DFT results

## H4S3SeSr2 in Cm, uniaxial [001] strain of -2%
GW (G0W0 from r²SCAN) results
theoretical band gap: 5.52 eV

## Al2BiInP2 in Cm
MS-B86bl results
mean electron mass: 0.09 m_e

## 10H-carborundum in P3m1, uniaxial [0001] strain of +0.5%
LDA results
theoretical band gap: 1.93 eV
lab value: unstrained SiC (phase not stated): band gap = 3.0 eV (298 K)

## lithium aluminum iridium oxide Li2AlIrO4 in P2/m, biaxially strained by +1% in the (100) plane
vdW-DF-cx results
volume: 9.2 Å³/atom

## intermetallic WMoSn in I4/mmm, biaxially strained by +1% in the (001) plane
r2SCAN results
volume: 18.9 Å³/atom

## intermetallic ZrTiAu in I4mm, constrained to the ZrTiPd lattice
HISS+SOC results
density of states within about 0.2 eV of the Fermi level: 0.294 states/eV per atom
mean Fermi velocity: 5.105 10⁵ m/s

## intermetallic HfZrMoRh in P4mm
RPA@r²SCAN results
energy of formation: -0.48 eV/atom

## ZnGa2GeN4 in Pmm2
r2SCAN results
remark: without LO-TO splitting
top optical phonon: 770 cm-1

## cesium rubidium lithium sulfide CsRbLi2S2 in P4mm
HSE06 results
elastic constant C13: 13.54 GPa
elastic constant C33: 23.25 GPa
elastic constant C44: 11.40 GPa
Poisson's ratio (Hill average): 0.228
longitudinal speed of sound in a polycrystal: 3.458 km/s
transverse speed of sound in a polycrystal: 2.052 km/s

## intermetallic Zn3Al in P-6m2
HISS results
remark: doubtful
mean Fermi velocity: 11.17 10⁵ m/s

## ScIn3BN5 in R3m
PBEsol results
remark: without LO-TO splitting
top optical phonon: 1156 cm-1

## intermetallic MgPtCuSn in F-43m
PET-OMAD-S (machine-learned potential) results
shear modulus (Hill average): 19.37 GPa
Young's modulus (Hill average): 55.07 GPa
elastic constant C11: 118.1 GPa
elastic constant C12: 117.2 GPa
elastic constant C44: 62.41 GPa
Poisson's ratio (Hill average): 0.422